Calculated properties

Calculations on NbRhTe5 (space group Cmcm) with r2SCAN+rVV10 yield a volume of 27.1 Å³ per atom.
Calculations on Mg3HgTe4 (space group P-43m) with r2SCANh yield a volume of 34.0 Å³ per atom.